hexagonal CsC8 [P6/mmm, No. 191]; r²SCAN+rVV10; calculated energy gap 0.00 eV [experiment: CsC8 (phase not stated): band gap 0 eV (a metal, no gap)]
Li2TiI6 [R-3], on the lattice of Li2HfI6; RS-DDH; calculated energy gap 2.20 eV
monoclinic Ti2BiSbAs2 [Cm, No. 8]; DFT (PBEsol); calculated energy gap 0.00 eV
TaW2MoSi8 [Pmmm]; hybrid DFT (HSE06); calculated energy gap 0.00 eV
hexagonal Rb2Zn2AsSb [P-6m2, No. 187], on the lattice of K2Zn2AsSb; GAM; calculated energy gap 0.00 eV
rhombohedral MgHg2ZnSe4 [R3m, No. 160], +2.4% uniaxial strain along [0001]; hybrid DFT (HSE06); calculated energy gap 0.87 eV
AgAl [Amm2]; hybrid DFT (HSE06); calculated energy gap 0.00 eV
trigonal SnSiGe2 [P3m1, No. 156], at 1.5 GPa; DFT (r2SCAN); calculated energy gap 0.00 eV